First-principles data

formula & symmetry & case & method & result \\
\hline
Cd$_{2}$SbAs & Pca2$_{1}$, no. 29 & (0 0 1) surface & r2SCAN+rVV10 & surface energy 0.6 J/m² \\
Ti$_{2}$B$_{2}$C & R$\bar{3}$m, no. 166 & - & r2SCAN & phonon-limited resistivity at 300 K along the best direction in r2SCAN, with any correction for spin-orbit coupling 8.49 μΩ cm \\
YAl3(BO3)3(OH)3 & R3 & - & r2SCAN+rVV10 & energy above competing phases 24 meV/atom \\
NbV3O10 & P4 & - & r2SCAN+U & calculated band gap 1.9 eV \\
NiRuAl$_{2}$ & P4/mmm, no. 123 & (1 1 1) surface, spin polarization neglected & r2SCAN & surface energy 2.2 J/m² \\
Ca$_{3}$Sc$_{4}$O$_{8}$ & R$\bar{3}$m, no. 166 & - & HSE06 & formation energy -3.2 eV per atom \\
Sc$_{2}$RhIn & P4/mmm, no. 123 & - & r2SCAN & volume 20 Å³ per atom \\
inverse spinel MgIn$_{2}$O$_{4}$ & P4$_{1}$22, no. 91 & - & HSEsol & net magnetic moment 0.0 μB per atom \\